compound	case	theory	remark	effective charge per metal atom averaged over the polar displacement [e]
SnS-type single-layer SnGeSeTe (top sublayer Ge + Te, bottom sublayer Sn + Se)	polar initial guess, then relaxed	LDA	not checked against measurements	6.9